Simulation summary

- monoclinic HfO2 (space group No. 14), oxygen self-interstitial (O_i): DFT-HSE06 (remark: shallow levels aren't counted) maximum stable charge 2 e, min. stable charge state -2 e
- beta-Ga2O3 (space group No. 12), gallium-site zinc (Zn_Ga): DFT-HSE06 (remark: shallow levels aren't counted) maximum stable charge 1 e, min. stable charge state -1 e
- HfZrO4 (space group Pc), W on Hf's site next to a vacancy of Hf, an ordered alloy: DFT-HSE06 (remark: the host may rearrange around W_Hf–v_Hf(+1); W_Hf–v_Hf can rearrange into a lower defect; a level of W_Hf–v_Hf may be missing; shallow levels aren't counted) maximum stable charge 1 e
- 4H-SiC (space group P63mc), interstitial F next to interstitial F: DFT-HSE06 (remark: the host may rearrange around F_i–F_i(+2); shallow levels aren't counted) maximum stable charge 2 e
- GaN, tin–vacancy defect pair (Sn_Ga–Vac_Ga): DFT-HSE06 (remark: shallow levels aren't counted) maximum stable charge 1 e, min. stable charge state -2 e
- Si, gold–manganese defect pair (Au_Si–Mn_i): DFT-HSE06 (remark: shallow levels aren't counted) maximum stable charge 1 e, min. stable charge state -1 e